At the r2SCAN level, tetragonal PdCo2Mn2Sb2 in #115 shows an average volume per atom of 16.3 A^3/atom.